First-principles data

Q: What does r2SCAN+rVV10//rev-vdW-DF2 give for HCl adsorbed on Ru(0001) precovered with 7.9 Cl per nm² (1.02 nm² cell) (remark: the same calculation in rev-vdW-DF2 missed its lab check on clean surfaces; an adsorbed state may be short-lived; it binds differently on the clean surface)?
A: The adsorption energy difference from the bare surface (positive if weaker) is 0.30 eV.